[DFT-r2SCAN] platinum germanide (Pt2Ge5) in C2/c, monoclinic, C interstitial (C_i): C binding energy (one added atom) = -2.48 eV, ΔV on adding one C atom = 10.4 Å³, M_tot(host cell + one C atom) − M_tot(host cell) = 0.00 Bohr magnetons
[r2SCAN+rVV10] scandium cobalt carbide (ScCo3C) in Pm-3m, cubic, (211) surface: E_surf = 2.8 J/m^2
[r2SCAN+rVV10] copper indium ditelluride in I-42d, tetragonal: crystal density = 6.03 g/cm3, energy relative to competing phases = -29 meV/atom, energy of cohesion = 3.26 eV atom⁻¹; vs expt.: density 6.1 g/cm³ (chalcopyrite), cohesive energy 2.78 eV per atom (mass spectrometry)
[r2SCAN+U] calcium bismuth chromium oxide (CaBiCrO5) in Pbca, orthorhombic: computed smallest valence-to-conduction band separation at the same k-point = 0.56 eV
[r2SCAN+rVV10] Ga2Se5 in C2/m: B0 = 24 GPa
[r2SCAN+rVV10] Ga2SbP in P-4m2: elongation of the equilibrium crystal habit = 1, flatness of the equilibrium crystal shape = 1.03, dominant facet family's share of the equilibrium crystal shape (ECS) area = 55 %, average surface energy γ_avg of the Wulff particle = 0.75 J/m^2, E_f of a 5 nm nanoparticle = -0.139 eV atom⁻¹, Wadell sphericity of the Wulff polyhedron = 0.93
[r2SCAN+rVV10] La4Te2Cl3 in P-3m1, trigonal: net magnetic moment μ = 0.0 μB/atom
[r2SCAN+rVV10] intermetallic CaRhBi2 in Cmcm, orthorhombic: heat of formation = -0.5 eV atom⁻¹
[DFT-HSE06] Y16BC7S8 in P-1, triclinic (remark: the magnetic order is undecided): net magnetic moment μ = 0.0 μB/atom
[DFT-r2SCAN] intermetallic Ba2Ag2Sn in Immm, orthorhombic: atomic volume = 31 Å³ per atom
[DFT-r2SCAN] scandium vanadium silicide (Sc3V2Si3) in P63/mcm, hexagonal: heat of formation = -0.7 eV atom⁻¹
[DFT-r2SCAN] intermetallic Y2Co15Ga2(01-12) surface in R-3m, rhombohedral: E_surf = 2.0 J/m^2
[DFT-r2SCAN] intermetallic Fe8Al in R-3, rhombohedral: average surface energy γ_avg of the Wulff particle = 2.46 J/m^2, flatness of the equilibrium crystal shape = 1, elongation of the equilibrium crystal habit = 1.01, Wadell sphericity of the Wulff polyhedron = 0.97, E_f of a 5 nm nanoparticle = 0.134 eV atom⁻¹
[DFT-r2SCAN] intermetallic Hf2Pd in I4/mmm, tetragonal: net magnetic moment μ = 0.0 μB/atom
[DFT-r2SCAN] chalcopyrite silver gallium ditelluride: clamped-ion permittivity ε∞ computed with the r2SCAN functional = 9.92; vs expt.: electronic permittivity 11 (chalcopyrite, along c)
[r2SCAN+rVV10] stannite CZGeSe in I-42m, tetragonal: elongation of the equilibrium crystal habit = 1, flatness of the equilibrium crystal shape = 1.16, average surface energy γ_avg of the Wulff particle = 0.598 J/m^2, E_f of a 5 nm nanoparticle = -0.318 eV atom⁻¹, Wadell sphericity of the Wulff polyhedron = 0.95